Calculated properties

thermal ALD of CuAl2 on Al-terminated θ-CuAl2(001) from [Cu(iPr-amd)]2, then AlI3, then H2, doses: 10 Pa for 2 s then 100 Pa for 10 s then 100 Pa for 10 s, with 5 s purges, iPr-amd: N,N'-diisopropylacetamidinate / a mean-field microkinetic model on optB88-vdW//rev-vdW-DF2 (worse than guessing on published processes) (remark: this model missed its lab check; the precursor already loosens a ligand as it lands; the model has no sink for the precursor's carbon, so any that stays limits growth; saturation is unsure, as dense layers rebuild the surface; no growth of CuAl2, with solid AlN favoured; that may be false, as this functional puts deposition too far uphill; not yet steady) / net growth per cycle (GPC) of Al at 100 °C: -0.019 atoms/nm² / net growth per cycle (GPC) of Cu at 100 °C: 0.00 atoms/nm² / net growth per cycle (GPC) of Al at 300 °C: -0.052 atoms/nm² / net growth per cycle (GPC) of Cu at 300 °C: 0.00 atoms/nm²